DFT-LDA predicts that a 2D sheet of MoWS2Te2 has a theoretical widest gap near the Fermi level of 1.080 eV and a theoretical gap between filled and empty levels of 1.080 eV.
HSE06 hybrid DFT gives cadmium substituting for cobalt (Cd_{Co}) in PtCoBa2O6 in Fm-3m (1 in 4) (remark: not the ground state) a density of states within about 0.4 eV of the Fermi level of 0.157 states/eV per atom, a spin polarisation near the Fermi level of -99.97 %, a net spin moment of the cell of 17 μB and a largest spin moment on one atom of 3.135 μB.